Simulation summary

r2SCAN gives Tl2WBr6 (I4/m) a lattice parameter along the a axis of 7.191 Å, a cell length c of 10.75 Å, a crystal density of 6.404 g/cm³, a ⟨d_NN⟩ of 2.724 Å and a min. internuclear distance of 2.515 Å.

r2SCAN predicts that F6Hg2TlW (Immm, orthorhombic) has a lattice parameter along the a axis of 5.993 Å, a cell parameter along the b axis of 7.552 Å and a cell length c of 9.608 Å.

r2SCAN gives Mg9In2Sn (P4/mmm) a lattice parameter along the a axis of 4.489 Å and a cell length c of 13.23 Å.

r2SCAN gives Ag3Pt3Te8 (R-3m, rhombohedral) a lattice parameter along the a axis of 8.178 Å and a cell length c of 20.02 Å.